In2PSb (space group Cm), (010) slab, 6.6 Å film by HSE => conduction band minimum below the vacuum level 4.32 eV
CoPtNi3 (space group I4mm), (110) slab, 5.5 Å film by r²SCAN => density of states within about 0.2 eV of the Fermi energy 1.044 states/eV per atom, spin polarization near the Fermi level -67.73 %, highest spin moment of any atom 2.116 μB